{"formula": "cubic ordered Al0.25Ga0.75P", "sg": "P-43m, No. 215", "xc": "GFN1-xTB (tight binding)", "G_VRH [GPa]": 38.14, "aggregate Young's modulus Y (VRH) [GPa]": 96.74, "elastic stiffness c11 [GPa]": 104.9, "elastic stiffness c12 [GPa]": 51.92, "elastic stiffness c44 [GPa]": 48.68}
{"formula": "orthorhombic GaAlNAs", "sg": "Pmm2, No. 25", "xc": "GGA-PBEsol", "ΔE_mix vs. P-4m2 Ga2NAs and P-4m2 Al2NAs [meV atom⁻¹]": -3.188}
{"formula": "cubic ordered Sc0.75In0.25N", "sg": "Pm-3m, No. 221", "xc": "GW (G0W0 from PBE)", "theoretical band gap [eV]": 1.01}
{"formula": "inverse spinel Ga2MgO4", "sg": "Imma, No. 74", "case": "Ti incorporated on the Ga sublattice (Ti_{Ga}) (6-fold site), 1 in 8", "xc": "MACE-MPA-0 (machine-learned potential)", "substitution energy [eV]": -2.57}
{"formula": "GeSc2SeTe3", "sg": "Imm2", "case": "(010) surface, 8.7 Å film", "xc": "HSE", "valence band maximum below the vacuum level [eV]": 4.71}
{"formula": "hexagonal Ti2Zr3Si3", "sg": "P63/mcm, No. 193", "case": "Hf incorporated on the Zr sublattice (Hf_{Zr}), 1 in 12", "xc": "GGA-PBE", "electronic density of states near the Fermi level (within about 0.4 eV) [states/eV per atom]": 0.602}
{"formula": "orthorhombic WVN2", "sg": "Imm2, No. 44", "case": "(100) surface plane, 5.7 Å film", "xc": "r²SCAN", "remark": "doubtful: it includes the strain energy of another functional's geometry", "surface energy per unit area [J/m^2]": 2.89}
{"formula": "orthorhombic WMnCo2P2", "sg": "Pmn21, No. 31", "xc": "r²SCAN", "magnetization M [Bohr magnetons per atom]": 0.75}
{"formula": "trigonal ordered Sn0.5Ge0.25Si0.25", "sg": "P3m1, No. 156", "case": "(11-20) surface plane, 6.4 Å film, hydrogen-capped", "xc": "GGA-PBEsol", "electron affinity (EA) [eV]": 3.49}
{"formula": "monoclinic Ti3CN2", "sg": "C2/m, No. 12", "xc": "PET-MAD-S 1.6 (machine-learned potential)", "formation energy per atom [eV per atom]": -1.72}
{"formula": "Co2B", "sg": "I4/mcm", "case": "(101) surface, 7.9 Å film", "xc": "GGA-PBE", "remark": "doubtful: it includes the strain energy of another functional's geometry", "surface energy per unit area [J/m^2]": 2.90}
{"formula": "Pt3NiSi4", "sg": "P21/m", "xc": "r²SCAN", "volume [Å^3/atom]": 14.3}
{"formula": "rhombohedral Zn4MgSSe4", "sg": "R3m, No. 160", "case": "(11-20) surface plane, 4.0 Å film", "xc": "PET-OMat-S (machine-learned potential)", "surface energy per unit area [J/m^2]": 0.25}
{"formula": "orthorhombic ordered Ta0.5Nb0.5", "sg": "Cmmm, No. 65", "case": "(010) surface plane, 13.9 Å film", "xc": "GGA-PBEsol", "electronic density of states near the Fermi level (within about 0.2 eV) [states/eV per atom]": 1.353}
{"formula": "cubic EuB6", "sg": "Pm-3m, No. 221", "case": "(110) surface plane, 11.7 Å film", "xc": "GGA-PBEsol", "surface energy per unit area [J/m^2]": 3.15}
{"formula": "tetragonal AlIn2P2Sb", "sg": "I4mm, No. 107", "case": "(100) surface plane, 7.4 Å film", "xc": "rev-vdW-DF2", "electronic density of states near the Fermi level (within about 0.2 eV) [states/eV per atom]": 0.340}
{"formula": "tetragonal V5B2Si", "sg": "I4/mcm, No. 140", "xc": "DFT-LDA", "remark": "doubtful: it includes the strain energy of another functional's geometry", "formation energy per atom [eV per atom]": -0.72}
{"formula": "rhombohedral Ga2GeTe", "sg": "R3m, No. 160", "case": "(11-20) surface plane, 6.2 Å film", "xc": "DFT-LDA", "mean nearest-neighbour distance [Å]": 2.505, "film thickness (nucleus to nucleus) [Å]": 4.892, "closest atom–atom distance [Å]": 2.437}
{"formula": "Sb2AsPO8", "case": "two-dimensional (2D) nanosheet", "xc": "r²SCAN", "mixing enthalpy ΔH_mix with respect to SbAsO4 and SbPO4 in the same 2D structure [meV atom⁻¹]": 6.763}
{"formula": "monoclinic SnTiS4", "sg": "C2/m, No. 12", "case": "two-dimensional (2D) nanosheet, 2 layers", "xc": "PBE+D3(BJ)", "mean nearest-neighbour distance [Å]": 2.464, "out-of-plane distance between the outermost atoms [Å]": 8.624, "average spacing between neighboring layers [Å]": 5.688}
{"formula": "tetragonal Sn4RuMg", "sg": "I4/mcm, No. 140", "case": "neutral Mg vacancy (V_{Mg}), 24-atom cell, from the pure elements", "xc": "SevenNet-l3i5 (machine-learned potential)", "formation enthalpy [eV]": 0.54}
{"formula": "cubic Rh2ZnO4", "sg": "Fd-3m, No. 227", "case": "neutral Rh-on-Zn antisite (Rh_{Zn}), 56-atom cell, from the pure elements", "xc": "r²SCAN", "formation enthalpy [eV]": 3.28}
{"formula": "orthorhombic Mg3CaF8", "sg": "Immm, No. 71", "xc": "GGA-PBE", "density ρ [g/cc]": 2.910, "mean nearest-neighbour distance [Å]": 2.042, "a-axis lattice constant [Å]": 6.449, "b lattice parameter [Å]": 6.764, "c-axis lattice parameter [Å]": 6.932, "average distance d_avg from Mg to the 6 nearest atoms [Å]": 2.049}
{"formula": "SrCaSi", "sg": "Pnma", "case": "(010) surface, 7.3 Å film", "xc": "GGA-PBEsol", "valence band maximum below the vacuum level [eV]": 3.04}